[LAK on r²SCAN geometries] amorphous Ga-Zn oxide (Ga:Zn = 1:1), O atom (bonded to 2 Ga and 2 Zn at 1.92 to 2.14 Å) (the higher in coupling of 2 such), defect-free, quenched sample 4 (remark: such values missed their lab check; a learned potential made the glass): ¹⁷O C_Q = 3.03 MHz
[DFT (r2SCAN)] GaAs (gallium(III) arsenide), Nb_Ga, most stable geometry for each charge state: defect relaxation volume in charge state +1 at EF = E_VBM = 9.7 Å³, relaxation volume ΔV_rel of the +1 charge state, Fermi energy at the conduction band edge = 27.4 Å³, minimum dE_f/dε over defect orientations for biaxial tensile strain in the (001) plane, q = +1, EF at the VBM = -59 meV/%, maximum dE_f/dε over defect orientations for biaxial tensile strain in the (001) plane, q = +1, EF at the VBM = -32 meV/%, lowest slope of formation energy vs. tensile strain among defect orientations, uniaxial stress along [110], charge +1, Fermi level at the valence band maximum = -29 meV/%, strain coefficient of the formation energy (tension positive) for uniaxial loading along [110] with free lateral relaxation, most positive over orientations, charge +1, Fermi level at EV = -16 meV/%